First-principles data

We ran r2SCAN meta-GGA on orthorhombic Cu6AlSi (Pmm2) (spin-orbit: if heavy) and found that its phonon-limited resistivity at 300 K along the best direction is 4.39 μΩ cm, its ratio of the highest to the lowest resistivity by direction is 1.86, its phonon-limited resistivity at 77 K by Ziman's formula in r2SCAN, with any correction for spin-orbit coupling is 0.87 μΩ cm, its rise of the phonon-limited resistivity with temperature at 300 K in r2SCAN, with any correction for spin-orbit coupling is 0.373 % per K, its Drude lifetime of the electrons at 300 K in r2SCAN, with any correction for spin-orbit coupling is 14.8 fs and its plasma energy in r2SCAN, with any correction for spin-orbit coupling is 7.26 eV.
When the (031) monoclinic MgNiMnF6 surface (P2_1/c) is calculated with r2SCAN+U, the ionization potential is 6.49 eV.